{"formula": "VPd9Zn2", "sg": "P4/mmm", "xc": "DFT-r2SCAN", "maximum ρλ over the transport axes [×10⁻¹⁶ Ω m²]": 30.0}
{"formula": "BaPd2Ge", "sg": "#59", "xc": "DFT-r2SCAN", "density of states at the Fermi level [per eV per atom]": 0.38}
{"formula": "ScRu2Be2", "sg": "P4/mbm", "xc": "DFT-r2SCAN", "enthalpy of formation [eV/atom]": -0.48}
{"formula": "BiO2 (bismuth dioxide)", "sg": "#136", "xc": "DFT-r2SCAN", "density of states at the Fermi level [per eV per atom]": 0.35}
{"formula": "HgSnBi2", "sg": "R-3m", "case": "119Sn Mössbauer spectrum", "xc": "r2SCAN+rVV10", "chemical isomer shift of tin relative to SnO2 or CaSnO3 [mm/s]": 2.38, "quadrupolar splitting for Sn [mm/s]": -0.01}
{"formula": "Ra2Nb2O7", "sg": "#36", "xc": "DFT-r2SCAN", "NN Nb–O separation [angstrom]": 1.79, "NN Ra–O separation [angstrom]": 2.67}
{"formula": "NdAuSb2", "sg": "#129", "xc": "r2SCAN+rVV10", "real part of the dielectric function at 633 nm": 6.6, "imaginary part of the dielectric constant at a wavelength of 633 nm": 23}
{"formula": "MgAl2B28", "sg": "P1", "xc": "DFT-r2SCAN", "mean Mg Bader volume [Å^3]": 5.6, "mean Al Bader volume [Å^3]": 4.1, "mean B Bader volume [Å^3]": 8.2}
{"formula": "FrSnBr3", "sg": "#221", "xc": "r2SCAN+rVV10", "Sn 5s orbital occupancy per atom": 1.9, "DOS-weighted average of E − E_VBM over occupied Sn 5s states [eV]": -6.66, "Sn 5p orbital occupancy per atom": 1.6, "Br 4p orbital occupancy per atom": 5.5, "DOS-weighted average of E − E_VBM over occupied Br 4p states [eV]": -3.98}
{"formula": "Y2ScHfAs4", "sg": "#10", "xc": "DFT-r2SCAN", "unscreened Drude plasma energy [eV]": 4.02, "minimum Drude plasma frequency over polarization directions [eV]": 3.97, "lowest plasmon energy [eV]": 17.34, "solar absorptivity of the opaque material [%]": 60, "T_lum (film thickness 10 nm) [%]": 36, "spectral extent of optical hyperbolicity [eV]": 0.00}
{"formula": "NiRhTe4", "sg": "C2/m", "xc": "r2SCAN+rVV10", "real part of the dielectric function at 633 nm": -5.3, "imaginary part of the dielectric constant at a wavelength of 633 nm": 22}
{"formula": "Pm3FeO6", "sg": "#36", "xc": "r2SCAN+U", "Fe site magnetic moment without 4f moments [Bohr magnetons]": 3.74}
{"formula": "TiIrCuSn", "sg": "F-43m", "xc": "DFT-r2SCAN", "conduction-band effective mass [m0]": 2.10}
{"formula": "ZrH2Te", "sg": "#160", "xc": "r2SCAN with spin–orbit coupling", "SOC-corrected r2SCAN band gap [eV]": 0.34}
{"formula": "Ca2AgZnN", "sg": "#11", "xc": "DFT-r2SCAN", "elastic shear modulus [GPa]": 19.8, "E [GPa]": 52.8, "transverse contraction ratio": 0.33, "D_calc [g cm⁻³]": 4.50, "bulk modulus under hydrostatic loading [GPa]": 51.4, "AU": 2.5}
{"formula": "CsTl2ZnF5", "sg": "I4/mcm", "xc": "DFT-r2SCAN", "V/N [Å^3/atom]": 19.6}
{"formula": "YbCuPb", "sg": "#194", "xc": "DFT-r2SCAN", "CIELAB lightness L*": 78, "redness (a*)": -1, "CIELAB b*": 4, "colour coordinate C* (CIELAB)": 5}
{"formula": "HfMn6Si6", "sg": "P6/mmm", "xc": "DFT-r2SCAN", "NN Mn–Si separation [angstrom]": 2.43, "minimum Si–Si interatomic distance [angstrom]": 2.43, "NN Hf–Si separation [angstrom]": 2.71}
{"formula": "Zr6NiZn2", "sg": "P-62m", "xc": "DFT-r2SCAN", "unscreened Drude plasma energy [eV]": 3.26, "minimum Drude plasma frequency over polarization directions [eV]": 2.15, "lowest plasmon energy [eV]": 15.92, "solar absorptivity of the opaque material [%]": 40, "T_lum (film thickness 10 nm) [%]": 19, "spectral extent of optical hyperbolicity [eV]": 0.00}
{"formula": "Sr5Sn3F", "sg": "#140", "xc": "DFT-r2SCAN", "V/N [Å^3/atom]": 32.9}
{"formula": "Ce3ScO4Br4", "sg": "#38", "xc": "r2SCAN+rVV10", "effective electron mass in the b direction [m0]": 5.9, "electron effective mass along a [m0]": 6.2, "electron effective mass along c [m0]": 26}
{"formula": "Mg2TiRh2", "sg": "Cmmm", "xc": "DFT-r2SCAN", "Ti 3d orbital occupancy per atom": 2.8, "centroid of the occupied Ti 3d PDOS (EF = 0) [eV]": -2.86, "Rh 4d orbital occupancy per atom": 8.6, "centroid of the occupied Rh 4d PDOS (EF = 0) [eV]": -2.96}
{"formula": "Li2CrO4·2H2O", "sg": "#19", "xc": "DFT-r2SCAN", "effective electron mass in the b direction [m0]": 4.9, "electron effective mass along a [m0]": 20}
{"formula": "Sc3OsC3", "sg": "#63", "xc": "DFT-r2SCAN", "maximum ρλ over the transport axes [×10⁻¹⁶ Ω m²]": 32.9}
{"formula": "CsCdHSe2", "sg": "#67", "xc": "r2SCAN+rVV10", "enthalpy of formation [eV/atom]": -0.77}
{"formula": "GdGa", "sg": "#63", "xc": "DFT-r2SCAN", "mean imaginary part of the interband dielectric function from 800 to 2500 nm": 18}
{"formula": "Sr2PN3", "sg": "#64", "xc": "DFT-r2SCAN", "conduction-band density-of-states effective mass [m0]": 0.59, "electron effective density of states (Nc) at 300 K [cm⁻³]": 1.1e+19, "energy separation to the next conduction band [eV]": 0.14, "effective mass of holes [m0]": 1.2, "valence band DOS mass [m0]": 1.4, "VB effective density of states at 300 K [cm⁻³]": 3.9e+19}
{"formula": "Sr2PdF6", "sg": "#64", "xc": "DFT-r2SCAN", "first-order pressure coefficient of the electronic gap [meV/GPa]": 9.3, "calculated band-gap deformation potential dE_g/d ln V [eV]": -0.67, "calculated derivative of the smallest direct gap with respect to ln V [eV]": -0.58, "bulk modulus under hydrostatic loading [GPa]": 72.0}
{"formula": "C14H16CuF6N8O6S2", "sg": "#2", "xc": "r2SCAN+rVV10 shifted to the HSE06 gap", "refractive index (589 nm, nearly ⊥ ab plane)": 1.58, "refractive index at 589 nm for light polarized at 16° to a": 1.60, "refractive index at 589 nm for light polarized at 42° to b": 1.69}
{"formula": "MgMnInS4", "sg": "#74", "xc": "DFT-r2SCAN", "net magnetization [μB/atom]": 0.57}
{"formula": "MgNi2O4", "sg": "#8", "xc": "r2SCAN+U", "net magnetization [μB/atom]": 0.19}
{"formula": "Sc2CoRh", "sg": "#123", "xc": "DFT-r2SCAN", "NN Sc–Co separation [angstrom]": 2.73, "NN Sc–Rh separation [angstrom]": 2.78}